ZnSi$_{5}$P (space group P$\bar{3}$m1) was studied in GLLB-SC, where its calculated difference between the direct and fundamental band gaps (GLLB-SC) equals 0.71 eV.
calcium gadolinium yttrium nitride (CaGd$_{5}$Y$_{2}$N$_{8}$) (space group I4/mmm) was studied in r2SCAN, where its magnetic moment equals 2.12 μ_B/atom.
The (001) surface plane of Sr$_{4}$GeTe$_{2}$ (space group I$\bar{4}$2d) was studied in r2SCAN, where its surface formation energy equals 0.55 J m⁻².
Within r²SCAN+rVV10, 2H-WTe$_{2}$ is found to have a shear modulus μ of 32 GPa and an elastic modulus (E) of 77 GPa. Measurements on WTe2 (Pmn21) find a Young's modulus of 149.1 GPa (monolayer).
Ti2Co9Al (space group P4/mmm) was studied in r2SCAN, where its maximum local moment m$_{max}$ equals 1.52 μB, its magnetisation μ$_{0M}$ equals 0.84 T and its modulus of the electron spin polarization P(E$_{F}$) equals 76 %.
Within r²SCAN+rVV10, CaY$_{6}$ZrON$_{7}$ (space group P4/mmm) is found to have a V/N of 14.1 A^3/atom.
Within DD-RSH-CAM with spin-orbit coupling, CsGaTe2 (space group C2/c) is found to have a calculated DD-RSH-CAM direct–fundamental gap difference E$_{g}$,dir − E$_{g}$ of 0.33 eV.
tin sulfide (SnS) (space group P$\bar{4}$) (NM calculation) was studied in r²SCAN+rVV10, where its ΔH$_{f}$ equals -0.49 eV atom⁻¹. When SnS (Pnma) is measured, the formation enthalpy is -100 kJ/mol (298 K).
calcium magnesium oxide (CaMg$_{4}$O$_{5}$) (space group I4/m) was studied in r2SCAN, where its bulk modulus B$_{0}$ equals 151 GPa.
intermetallic Pd$_{3}$Au$_{8}$In (space group P3m1) was studied in r2SCAN, where its density ρ equals 16.29 g cm⁻³, its energy relative to competing phases equals 51 meV per atom, its E$_{coh}$ equals 3.62 eV atom⁻¹ and its total density of states (TDOS) at E$_{F}$ equals 0.27 per eV per atom.
Within HSE06, orthorhombic ZnSiN$_{2}$ is found to have a calculated direct band gap of 5.21 eV.
Within r2SCAN, the (100) surface plane of rhodium palladium arsenide (RhPd$_{2}$As$_{6}$) (space group P2$_{1}$/c) (remark: on the first side of (100), with the saddle 0.17 eV below the gas) is found to have a r2SCAN activation energy for H$_{2}$S dissociation from the gas phase of 0.00 eV.
The (10$\bar{1}$7) surface plane of gadolinium hafnium nitride (Gd$_{4}$HfN$_{5}$) (space group R$\bar{3}$m) was studied in r2SCAN, where its surface formation energy equals 1.32 J m⁻².
calcium aluminum tantalum oxide (CaAlTaO$_{5}$) (space group C2/c) was studied in HSE06, where its calculated band-gap energy equals 5.62 eV.
CsCl-type TlCl was studied in HSE06, where its calculated direct band gap equals 2.74 eV and its calculated band-gap energy (incl. SOC) equals 2.23 eV. When it is measured, the smallest direct gap is 3.42 eV and the band gap is 3.25 eV (CsCl structure, 4.2 K, indirect, X6+ to R6-).
Ti2V3CrB2C4 (space group Pmmn) was studied in r2SCAN, where its ΔH$_{f}$ equals -0.74 eV atom⁻¹.